{"formula": "SnC8Si", "sg": "P1, triclinic", "case": "P1 order with 80% unlike pairs", "xc": "DFT-PBE", "effective mass of electrons [mₑ]": 0.44}